{"formula": "gas-phase dissociation GaH(OiPr) → GaH + OiPr", "xc": "PBE0-D3(BJ)//ωB97X-D3(BJ)", "remark": "not checked against measurements", "BDE at 0 K [eV]": 2.34}
{"formula": "gas-phase dissociation BCl2(NMe3) → BCl2 + NMe3", "xc": "B2GP-PLYP-D3(BJ)//ωB97X-D3(BJ)", "remark": "not checked against measurements", "BDE at 0 K [eV]": 1.45}
{"formula": "the gas-phase dissociation HfCp2(NH2)2 → HfCp(NH2)2 + Cp", "xc": "r2SCAN-D4//ωB97X-D3(BJ)", "remark": "not checked against measurements", "BDE at 0 K [eV]": 3.74}
{"formula": "the gas-phase dissociation BH(NHMe)2 → BH(NHMe) + NHMe", "xc": "B2GP-PLYP-D3(BJ)//ωB97X-D3(BJ)", "remark": "not checked against measurements", "BDE at 0 K [eV]": 5.19}
{"formula": "the gas-phase dissociation InMe2(StBu) → InMe(StBu) + CH3", "xc": "r2SCAN-D4//ωB97X-D3(BJ)", "remark": "not checked against measurements", "BDE at 0 K [eV]": 2.36}
{"formula": "dissociation of PF5 into PF4 and F in the gas phase", "xc": "r2SCAN-D4//ωB97X-D3(BJ)", "remark": "not checked against measurements", "BDE at 0 K [eV]": 5.41}
{"formula": "dissociation of SiOCl into SiO and Cl in the gas phase", "xc": "B2GP-PLYP-D3(BJ)//ωB97X-D3(BJ)", "remark": "not checked against measurements", "BDE at 0 K [eV]": 1.83}
{"formula": "dissociation of YF2 into YF and F in the gas phase", "xc": "r2SCAN-D4//ωB97X-D3(BJ)", "remark": "not checked against measurements", "BDE at 0 K [eV]": 6.73}